First-principles data

r²SCAN gives the (10-11) surface of Ni3Sn4 [R-3m] (10.5 Å film) a density of electronic states g(E) within roughly 0.2 eV on either side of the Fermi level of 0.509 states/eV per atom.
r²SCAN predicts that the (1 0 0) surface plane of monoclinic RuCu₅ [C2/m, no. 12] (slab thickness = 11.5 Å) has a density of electronic states g(E) within roughly 0.2 eV on either side of the Fermi level of 0.506 states/eV per atom.
GGA-PBEsol predicts that a (110) film of Hf2Pt3Pd (about 7 Å thick) has a density of electronic states g(E) within roughly 0.2 eV on either side of the Fermi level of 0.476 states/eV per atom.
HSE gives the (101̄0) surface plane of hexagonal Zr₆PdTe₂ [P6̄2m, no. 189] (slab thickness = 6.7 Å) a calculated energy band gap of 0.00 eV.
BEEF-vdW gives the (0 1 0) surface plane of orthorhombic RuIrCo₃ [Imm2, no. 44] (slab thickness = 5.3 Å) a total magnetic moment per atom of 0.93 μB per atom.
MACE-MPA-0 (machine-learned potential) predicts that the (1 1 0) surface plane of tetragonal Sc₂RhPd [P4/mmm, no. 123] (slab thickness = 4.5 Å) has a surface energy of 1.20 J m-2.
HSE06+D3(BJ) gives SbSeCl [P3m1] a calculated Eg (direct) of 1.468 eV.
sX-LDA gives the (1 0 0) surface plane of tetragonal TlAlPo₂ [I4/mcm, no. 140] (slab thickness = 8.6 Å) an electron affinity χ of 4.69 eV.
SCAN+rVV10 gives the point defect Vac_Sn× (7-fold site) in cubic Co₃Sn₇ [Im3̄m, no. 229] (cell size N_atoms = 40) a density of electronic states g(E) within roughly 0.4 eV on either side of the Fermi level of 0.430 states/eV per atom.
PBEsol+D3 gives the (110) surface of In2AsBi [I-42d] (9.2 Å film) an electron affinity χ of 4.01 eV.
HSE12s predicts that the point defect Vac_Ag× in tetragonal Mo₇Ag [P4/mmm, no. 123] (cell size N_atoms = 32) has a density of electronic states g(E) within roughly 0.4 eV on either side of the Fermi level of 0.698 states/eV per atom.
GGA-PBEsol gives the point defect Vac_Ga× in orthorhombic Ga₂BiSbO₈ [Cmmm, no. 65] (cell size N_atoms = 48) (remark: doubtful: the moment doesn't fit the electron count, so bands are partly filled on this k-mesh) a total magnetization of the cell of 2.568 Bohr magnetons and a largest local magnetic moment (spin contribution) of 0.433 Bohr magnetons.
r²SCAN gives tetragonal SrYO₂I [I4mm, no. 107] a cell volume per atom of 22.7 Å3/atom.
r²SCAN gives triclinic Zr₂Mo₆S₁₅Cl [P1, no. 1] a density of electronic states g(E) within roughly 0.4 eV on either side of the Fermi level of 0.237 states/eV per atom.
HSE predicts that the point defect Vac_Rh× (4-fold site) in tetragonal Rh₅NiS₈ [I4̄m2, no. 119] (28-site supercell, all Δμ = 0 relative to the elemental phases) (remark: doubtful: it includes the strain energy of another functional's geometry) has a formation enthalpy of 1.60 eV.
vdW-DF-cx predicts that tetragonal ZrVMoGa₄ [I4̄m2, no. 119] (remark: doubtful: it includes the strain energy of another functional's geometry) has a ΔH_mix relative to ZrV₂Ga₄ (I4/mmm) and ZrMo₂Ga₄ (I4/mmm) of -11.76 meV atom⁻¹.
HSE predicts that the point defect Vac_F× (next to 1 La and 1 Mn) in monoclinic LaMnF₅ [C2/c, no. 15] (cell size N_atoms = 28) (remark: not the ground state) has a calculated maximum bandgap in the neighbourhood of the Fermi energy of 2.959 eV, a calculated electronic gap between occupied and empty levels of 1.318 eV and a largest local magnetic moment (spin contribution) of 4.436 Bohr magnetons.
PET-OMat-S (machine-learned potential) predicts that orthorhombic Mg₄Ag₂InGaS₈ [Amm2, no. 38] has a GH of 18.42 GPa, an E_VRH of 49.63 GPa, a highest zone-center phonon frequency of the computed cell of 347.7 1/cm, a ΔH_mix relative to Mg₂AgInS₄ (I4̄2m) and Mg₂AgGaS₄ (I4̄2m) of 3.306 meV atom⁻¹, a Poisson's ratio from the Hill-averaged bulk and shear moduli of 0.347 and a polycrystalline longitudinal sound velocity of 4.846 km s⁻¹.
GGA-PBEsol gives RuPt [C2/m] a density of electronic states g(E) within roughly 0.4 eV on either side of the Fermi level of 1.010 states/eV per atom.
BEEF-vdW gives the (100) surface of ZrPd2Al5 [I4/mmm] (10.2 Å film) a density of electronic states g(E) within roughly 0.2 eV on either side of the Fermi level of 0.381 states/eV per atom.
r2SCAN+D3(BJ)-ATM gives a vanadium-on-Se substitution (site 1 of 2) in rhombohedral indium monoselenide (1 out of 14) a total magnetization of the cell of 5 Bohr magnetons and a largest local magnetic moment (spin contribution) of 3.247 Bohr magnetons.
GGA-PBEsol gives the (112̄0) surface plane of rhombohedral K₅LiSb₂ [R3̄m, no. 166] (slab thickness = 11.9 Å) a surface energy of 0.27 J m-2.
r2SCAN+SOC gives the (0 1 0) surface plane of monoclinic Sc₃Hf₂ZrN₆ [C2/m, no. 12] (slab thickness = 9.5 Å) (remark: doubtful: it includes the strain energy of another functional's geometry) a surface energy of 3.20 J m-2.
GGA-PBEsol predicts that orthorhombic Zr₅TiZn₆ [Cmmm, no. 65] has a Debye temperature ΘD from the average sound velocity of 339.9 K.
AM05 predicts that a neutral S-on-Li antisite (site 2 of 2) in LiMoS2 [P-1] (32-atom cell) has a calculated maximum bandgap in the neighbourhood of the Fermi energy of 0.893 eV and a calculated electronic gap between occupied and empty levels of 0.000 eV.
r2SCAN+rVV10 predicts that the (1 0 0) surface plane of tetragonal Hf₂Co₂In [P4/mbm, no. 127] (slab thickness = 7.1 Å) has a density of electronic states g(E) within roughly 0.2 eV on either side of the Fermi level of 0.743 states/eV per atom.
HSE predicts that monoclinic PtAgO₂ [C2/m, no. 12] (remark: doubtful: it includes the strain energy of another functional's geometry) has a ΔEf of -0.30 eV atom⁻¹.
r²SCAN gives Ca3Pd2Au7 [C2/m] a density of electronic states g(E) within roughly 0.4 eV on either side of the Fermi level of 0.359 states/eV per atom.
r²SCAN gives the (101̄0) surface plane of hexagonal Sc₃RhNi₂Sn₃ [P6̄2m, no. 189] (slab thickness = 18.8 Å) a surface energy of 1.61 J m-2.
HSE predicts that the (1 1 0) surface plane of monoclinic CoAgCu [C2/m, no. 12] (slab thickness = 10.1 Å) has a density of electronic states g(E) within roughly 0.2 eV on either side of the Fermi level of 0.240 states/eV per atom and a spin polarisation of the electronic states near the Fermi level of -11.13 %.
rVV10 gives orthorhombic TaNbW₆S₁₂Se₄ [Imm2, no. 44] a cell volume per atom of 19.6 Å3/atom.
r²SCAN gives rhombohedral Ba₂Pt₆GaAs [R3̄m, no. 166] a density of electronic states g(E) within roughly 0.2 eV on either side of the Fermi level of 0.399 states/eV per atom.